monoclinic Sn3PbS2Se2 (#12) by DFT-HSE06 (remark: doubtful: it includes the strain energy of another functional's geometry) => Pb2SSe–Sn2SSe mixing energy (C2/m endmembers as reference) 7.179 meV per atom
monoclinic SnPbSSe (#8) by B3PW91 (remark: doubtful: it includes the strain energy of another functional's geometry) => Pb2SSe–Sn2SSe mixing energy (C2/m endmembers as reference) -7.555 meV per atom